Relaxed structures from a DFT study of Ga on Si's site next to interstitial H in SiC (P63mc)

They can include metastable forms and reference structures, such as a clean host or a free molecule. Learned potentials proposed many of the starting structures, and made any amorphous part.

A periodic cell (C80GaHSi79, charge -1, net moment 1 μB), relaxed in HSE06:
161
Lattice="-6.1558 10.6622 0 7.6948 -2.6655 -10.0772 -12.3116 -5.3311 0" pbc="T T T"
Ga -3.086 5.336 -10.056
Si 0.014 5.347 -10.076
C -6.157 -5.33 -8.191
C -3.079 -5.332 -8.191
C -7.696 -2.667 -8.19
C -4.617 -2.665 -8.192
C -1.537 -2.666 -8.192
C 1.542 -2.667 -8.191
C 4.617 -2.666 -8.186
C -9.231 -0.001 -8.188
C -6.156 -0.002 -8.19
C -3.077 0.002 -8.192
C 0.003 0.001 -8.189
C 3.077 -0.002 -8.191
C -10.772 2.665 -8.19
C -7.694 2.665 -8.193
C -4.618 2.666 -8.189
C -1.538 2.666 -8.184
C 1.54 2.665 -8.186
C -6.153 5.33 -8.194
C 0.002 5.332 -8.182
C -3.077 5.331 -8.064
Si -4.618 -6.221 -7.562
Si -6.155 -3.554 -7.56
Si -3.076 -3.554 -7.562
Si 0.006 -3.558 -7.564
Si -7.694 -0.889 -7.558
Si -4.615 -0.887 -7.561
Si -1.537 -0.887 -7.563
Si 1.539 -0.894 -7.56
Si 4.616 -0.892 -7.56
Si -9.233 1.778 -7.56
Si -6.153 1.779 -7.562
Si -3.078 1.782 -7.559
Si -0.002 1.778 -7.558
Si 3.077 1.774 -7.559
Si -7.689 4.444 -7.565
Si 1.538 4.444 -7.557
Si -0.002 7.107 -7.557
Si -4.611 4.446 -7.541
Si -1.544 4.446 -7.54
Si -3.077 7.101 -7.54
C -7.696 -6.219 -5.666
C -9.236 -3.556 -5.666
C -6.157 -3.554 -5.669
C -3.078 -3.553 -5.668
C -10.77 -0.889 -5.661
C -7.694 -0.89 -5.665
C -4.616 -0.886 -5.67
C -1.538 -0.886 -5.67
C 1.538 -0.889 -5.663
C -12.312 1.777 -5.659
C -9.233 1.777 -5.664
C -6.157 1.777 -5.668
C -3.078 1.781 -5.664
C 0 1.776 -5.662
C -10.775 4.441 -5.669
C -7.693 4.441 -5.672
C -6.151 7.105 -5.669
C -4.628 4.436 -5.644
C -1.527 4.437 -5.643
C -3.077 7.12 -5.644
Si -1.532 -2.666 -5.051
Si -9.231 5.327 -5.051
Si -6.158 -5.331 -5.042
Si -7.697 -2.668 -5.043
Si -4.619 -2.663 -5.039
Si -12.309 -0.001 -5.033
Si -9.231 0 -5.039
Si -6.154 0.002 -5.043
Si -3.077 0.003 -5.042
Si -0.001 -0.001 -5.04
Si 3.077 -0.002 -5.04
Si -13.851 2.668 -5.034
Si -10.773 2.666 -5.039
Si -7.693 2.667 -5.042
Si -4.619 2.665 -5.034
Si -1.538 2.665 -5.034
Si 1.538 2.665 -5.04
Si -6.158 5.33 -5.034
Si -3.078 5.331 -5.042
Si -4.616 7.997 -5.035
C -9.235 -5.332 -3.151
C -10.776 -2.665 -3.152
C -7.704 -2.669 -3.163
C -4.634 -2.655 -3.162
C -6.157 0.007 -3.163
C -3.077 0.005 -3.161
C -7.692 2.665 -3.154
C -12.315 5.328 -3.162
C -9.23 5.312 -3.179
C -7.674 8.004 -3.178
C -12.309 0.001 -3.145
C -9.232 0 -3.15
C 0 0.002 -3.15
C -13.847 2.665 -3.147
C -10.772 2.664 -3.15
C -4.618 2.664 -3.147
C -1.539 2.665 -3.146
C -6.161 5.334 -3.145
C -3.079 5.331 -3.149
C -4.614 7.997 -3.147
Si -10.773 -4.442 -2.52
Si -7.691 -4.442 -2.524
Si -12.314 -1.777 -2.518
Si -9.236 -1.779 -2.519
Si -6.172 -1.768 -2.521
Si -3.065 -1.783 -2.52
Si -13.852 0.888 -2.519
Si -10.771 0.89 -2.517
Si -7.691 0.89 -2.519
Si -4.615 0.883 -2.521
Si -1.542 0.888 -2.517
Si -15.387 3.553 -2.519
Si -12.311 3.556 -2.517
Si -9.23 3.552 -2.521
Si -6.156 3.557 -2.519
Si -3.08 3.553 -2.519
Si -10.761 6.213 -2.52
Si -7.714 6.231 -2.52
Si -4.62 6.219 -2.519
Si -6.151 8.886 -2.519
H -9.277 7.135 -1.671
C -6.248 -1.725 -0.667
C -10.776 6.109 -0.656
C -9.137 8.943 -0.655
C -10.771 -4.441 -0.626
C -12.315 -1.772 -0.624
C -9.255 -1.778 -0.626
C -13.854 0.882 -0.624
C -10.773 0.889 -0.624
C -7.699 0.901 -0.625
C -4.616 0.885 -0.627
C -1.529 0.907 -0.623
C -12.321 3.536 -0.624
C -9.223 3.54 -0.625
C -15.382 3.553 -0.625
C -6.154 3.554 -0.624
C -3.081 3.553 -0.624
C -13.85 6.22 -0.629
C -7.69 6.219 -0.614
C -4.614 6.219 -0.623
C -6.131 8.885 -0.623
Si -13.849 -2.659 -0.003
Si -10.78 -2.664 -0.003
Si -7.699 -2.654 -0.014
Si -12.311 0.002 -0.003
Si -9.232 0 -0.005
Si -6.166 -0.005 -0.012
Si -3.065 0.006 -0.006
Si 0.002 0.001 -0.004
Si -16.918 2.667 -0.002
Si -13.85 2.658 -0.002
Si -10.77 2.667 -0.005
Si -7.694 2.664 -0.003
Si -4.618 2.659 -0.004
Si -15.385 5.333 -0.006
Si -12.311 5.318 -0.008
Si -9.242 5.315 0
Si -6.153 5.329 0.001
Si -3.08 5.327 -0.002

A periodic cell (C80GaHSi79), relaxed in HSE06:
161
Lattice="-6.1558 10.6622 0 7.6948 -2.6655 -10.0772 -12.3116 -5.3311 0" pbc="T T T"
Si -3.075 -5.332 -10.074
Si -4.619 -2.667 -10.074
Si -1.539 -2.666 -10.073
Si -6.159 0 -10.075
Si -3.081 0.001 -10.073
Si 0 -0.001 -10.074
Si -1.535 2.665 -10.075
Si 0.003 5.329 -10.076
H -8.657 2.773 -8.304
C -7.56 2.805 -8.29
C -6.157 -5.328 -8.188
C -3.075 -5.332 -8.184
C -7.688 -2.688 -8.189
C -4.622 -2.665 -8.186
C -1.544 -2.664 -8.185
C 1.54 -2.651 -8.189
C 4.589 -2.665 -8.193
C -9.24 -0.149 -8.233
C -6.173 -0.002 -8.186
C -3.087 0.002 -8.185
C -0.009 -0.009 -8.186
C 3.078 -0.002 -8.189
C 1.522 2.627 -8.191
C -10.866 2.704 -8.219
C -4.631 2.671 -8.19
C -1.545 2.664 -8.186
C -3.074 5.333 -8.19
C 0.001 5.326 -8.186
C -6.119 5.379 -8.193
Si -4.628 -6.226 -7.554
Si -6.157 -3.563 -7.558
Si -3.083 -3.551 -7.556
Si 0.01 -3.525 -7.556
Si -7.703 -0.921 -7.558
Si -4.625 -0.888 -7.556
Si -1.547 -0.89 -7.556
Si 1.539 -0.883 -7.557
Si 4.615 -0.889 -7.559
Si -6.163 1.768 -7.553
Si -3.086 1.78 -7.558
Si -0.012 1.761 -7.556
Si 3.078 1.767 -7.559
Si -1.538 4.442 -7.558
Si 1.527 4.388 -7.566
Si -7.643 4.529 -7.557
Si -4.61 4.452 -7.556
Si -3.089 7.111 -7.558
Si -0.036 7.117 -7.565
Ga -9.475 1.568 -7.4
C -7.694 -6.221 -5.663
C -9.235 -3.556 -5.663
C -6.156 -3.557 -5.663
C -3.079 -3.554 -5.661
C -10.771 -0.893 -5.661
C -7.701 -0.89 -5.66
C -4.622 -0.888 -5.662
C -1.543 -0.888 -5.662
C 1.539 -0.887 -5.662
C -12.312 1.778 -5.661
C -6.167 1.78 -5.666
C -3.083 1.778 -5.664
C -0.004 1.774 -5.662
C -10.769 4.435 -5.658
C -7.689 4.445 -5.668
C -4.616 4.445 -5.663
C -1.539 4.442 -5.664
C -6.155 7.113 -5.661
C -3.08 7.109 -5.663
C -9.239 1.767 -5.501
Si -6.152 -5.336 -5.043
Si -7.695 -2.666 -5.043
Si -4.619 -2.666 -5.04
Si -1.54 -2.665 -5.038
Si -9.233 -0.018 -4.988
Si -6.163 -0.001 -5.041
Si -3.082 0 -5.041
Si -0.002 -0.002 -5.039
Si 3.079 -0.001 -5.04
Si -10.782 2.669 -4.995
Si -7.697 2.668 -5.019
Si -4.621 2.668 -5.041
Si -1.541 2.666 -5.041
Si 1.538 2.662 -5.038
Si -9.233 5.33 -5.04
Si -6.152 5.335 -5.036
Si -3.075 5.331 -5.04
Si 0.001 5.33 -5.04
Si -4.616 7.999 -5.037
Si -1.539 7.996 -5.038
C -7.692 -2.659 -3.157
C -4.615 -2.665 -3.151
C -6.158 0.004 -3.152
C -3.08 0 -3.154
C -0.001 -0.002 -3.15
C -4.618 2.667 -3.153
C -1.538 2.666 -3.154
C -12.304 5.328 -3.158
C -6.155 5.331 -3.151
C -3.074 5.33 -3.154
C -9.229 -5.329 -3.15
C -10.772 -2.668 -3.148
C -12.31 -0.001 -3.148
C -9.235 -0.017 -3.113
C -13.851 2.665 -3.148
C -10.785 2.671 -3.116
C -7.688 2.672 -3.132
C -9.23 5.329 -3.15
C -7.694 7.996 -3.149
C -4.616 7.996 -3.15
Si -10.775 -4.443 -2.523
Si -7.677 -4.433 -2.545
Si -12.311 -1.778 -2.518
Si -9.233 -1.787 -2.505
Si -6.152 -1.772 -2.523
Si -3.077 -1.776 -2.52
Si -13.85 0.887 -2.519
Si -10.775 0.886 -2.505
Si -7.695 0.889 -2.51
Si -4.617 0.891 -2.522
Si -1.542 0.89 -2.525
Si -15.389 3.552 -2.523
Si -12.318 3.558 -2.506
Si -9.234 3.555 -2.509
Si -6.153 3.555 -2.512
Si -3.077 3.553 -2.522
Si -10.768 6.219 -2.521
Si -7.693 6.219 -2.518
Si -4.614 6.214 -2.525
Si -6.156 8.883 -2.518
C -13.81 6.245 -0.667
C -10.766 -4.445 -0.625
C -12.309 -1.779 -0.622
C -9.23 -1.782 -0.614
C -6.146 -1.767 -0.629
C -13.851 0.888 -0.623
C -10.775 0.888 -0.614
C -7.695 0.889 -0.618
C -4.616 0.892 -0.629
C -1.542 0.891 -0.638
C -15.386 3.56 -0.625
C -12.316 3.558 -0.614
C -9.234 3.554 -0.616
C -6.154 3.551 -0.621
C -3.075 3.551 -0.628
C -10.765 6.221 -0.625
C -7.692 6.217 -0.623
C -4.614 6.208 -0.64
C -9.23 8.886 -0.625
C -6.154 8.881 -0.624
Si -15.333 5.362 -0.09
Si -7.679 -2.651 -0.007
Si -6.152 0.007 0
Si -3.079 0.002 -0.005
Si -0.011 -0.003 -0.004
Si -4.614 2.666 -0.001
Si -1.538 2.663 -0.001
Si -12.303 5.336 -0.005
Si -6.154 5.325 -0.003
Si -3.077 5.325 -0.002
Si -10.767 8 -0.003
Si -4.618 7.981 -0.009

A periodic cell (C80GaHSi79, charge -2), relaxed in HSE06:
161
Lattice="-6.1558 10.6622 0 7.6948 -2.6655 -10.0772 -12.3116 -5.3311 0" pbc="T T T"
Si 1.54 2.665 -10.072
Ga -3.074 5.329 -10.067
C -6.158 -5.329 -8.193
C -3.08 -5.332 -8.192
C -7.696 -2.667 -8.19
C -4.617 -2.664 -8.193
C -1.537 -2.665 -8.193
C 1.542 -2.667 -8.192
C 4.617 -2.661 -8.18
C -9.232 -0.001 -8.188
C -6.158 -0.002 -8.19
C -3.077 0.003 -8.195
C 0.003 0.002 -8.19
C 3.078 -0.002 -8.189
C -10.773 2.664 -8.191
C -7.695 2.664 -8.194
C -4.622 2.664 -8.182
C -1.539 2.664 -8.178
C 1.544 2.663 -8.178
C -6.153 5.33 -8.198
C 0.002 5.332 -8.177
C -3.08 5.331 -8.062
Si -4.621 -6.221 -7.563
Si -6.156 -3.556 -7.56
Si -3.076 -3.553 -7.559
Si 0.008 -3.56 -7.565
Si -7.695 -0.889 -7.558
Si -4.614 -0.885 -7.561
Si -1.538 -0.884 -7.564
Si 1.539 -0.894 -7.56
Si 4.617 -0.891 -7.555
Si -9.234 1.778 -7.56
Si -6.154 1.779 -7.559
Si -3.08 1.781 -7.555
Si -0.003 1.779 -7.556
Si 3.077 1.773 -7.556
Si -7.687 4.444 -7.566
Si 1.536 4.444 -7.556
Si -0.004 7.107 -7.556
Si -4.612 4.446 -7.538
Si -1.547 4.446 -7.539
Si -3.076 7.1 -7.54
C -7.693 -6.216 -5.66
C -9.236 -3.557 -5.663
C -6.159 -3.556 -5.674
C -3.077 -3.553 -5.669
C -10.77 -0.888 -5.658
C -7.695 -0.89 -5.664
C -4.616 -0.883 -5.675
C -1.539 -0.881 -5.676
C 1.538 -0.888 -5.662
C -12.312 1.776 -5.658
C -9.234 1.777 -5.664
C -6.159 1.776 -5.666
C -3.081 1.777 -5.659
C 0 1.777 -5.659
C -10.779 4.439 -5.676
C -7.69 4.44 -5.679
C -6.147 7.104 -5.675
C -4.633 4.438 -5.64
C -1.53 4.436 -5.64
C -3.076 7.121 -5.642
Si -1.525 -2.661 -5.054
Si -9.232 5.319 -5.055
Si -9.233 -5.333 -5.036
Si -6.151 -5.327 -5.024
Si -7.696 -2.67 -5.04
Si -4.625 -2.659 -5.04
Si -12.312 -0.002 -5.031
Si -9.231 0 -5.036
Si -6.153 0.002 -5.041
Si -3.078 -0.003 -5.025
Si -0.002 -0.001 -5.037
Si -13.85 2.67 -5.031
Si -10.775 2.668 -5.037
Si -7.693 2.669 -5.04
Si -4.621 2.665 -5.029
Si -1.541 2.663 -5.03
Si 1.538 2.664 -5.038
Si -6.166 5.334 -5.015
Si -3.083 5.331 -5.039
Si -4.617 7.996 -5.033
C -7.711 -2.668 -3.161
C -4.665 -2.638 -3.187
C -6.16 0.011 -3.162
C -7.691 2.661 -3.153
C -9.233 5.271 -3.208
C -7.64 8.028 -3.207
C -9.231 -5.33 -3.148
C -10.778 -2.663 -3.15
C -12.313 -0.002 -3.143
C -9.233 0.001 -3.148
C -3.078 -0.021 -3.148
C 0.005 0.009 -3.149
C -13.843 2.667 -3.144
C -10.776 2.657 -3.149
C -4.622 2.663 -3.143
C -1.543 2.661 -3.144
C -12.292 5.341 -3.149
C -6.187 5.349 -3.133
C -3.084 5.332 -3.146
C -4.606 7.998 -3.146
Si -10.771 -4.441 -2.52
Si -7.674 -4.445 -2.524
Si -3.066 -1.876 -2.49
Si -12.319 -1.78 -2.518
Si -9.237 -1.779 -2.519
Si -6.175 -1.766 -2.528
Si -13.856 0.889 -2.519
Si -10.774 0.888 -2.517
Si -7.688 0.893 -2.519
Si -4.607 0.874 -2.522
Si -1.552 0.875 -2.518
Si -9.231 3.548 -2.53
Si -15.384 3.553 -2.519
Si -12.304 3.571 -2.518
Si -6.163 3.572 -2.52
Si -3.085 3.552 -2.521
Si -4.639 6.217 -2.52
Si -10.681 6.26 -2.491
Si -7.805 6.284 -2.488
Si -6.147 8.889 -2.528
H -9.226 7.105 -1.904
C -6.248 -1.725 -0.671
C -10.772 -4.441 -0.625
C -12.316 -1.771 -0.624
C -9.255 -1.779 -0.625
C -13.855 0.881 -0.623
C -10.773 0.889 -0.624
C -7.699 0.902 -0.624
C -4.616 0.886 -0.624
C -1.527 0.91 -0.622
C -12.323 3.532 -0.622
C -9.224 3.542 -0.629
C -15.383 3.553 -0.624
C -6.154 3.554 -0.621
C -3.082 3.553 -0.624
C -10.787 6.103 -0.637
C -13.851 6.219 -0.627
C -7.679 6.212 -0.593
C -4.614 6.219 -0.621
C -6.133 8.885 -0.627
C -9.138 8.955 -0.636
Si -10.78 -2.664 -0.003
Si -7.695 -2.655 -0.017
Si -12.311 0.002 -0.003
Si -9.231 0 -0.006
Si -6.164 -0.007 -0.015
Si -3.063 0.005 -0.003
Si 0 -0.002 -0.007
Si -16.923 2.667 -0.004
Si -13.851 2.657 -0.004
Si -10.769 2.67 -0.008
Si -7.696 2.667 -0.006
Si -4.621 2.657 -0.005
Si -1.539 2.671 -0.005
Si -15.384 5.334 -0.007
Si -12.309 5.316 -0.004
Si -9.243 5.326 -0.002
Si -3.083 5.328 -0.003
Si -7.692 8.007 -0.001
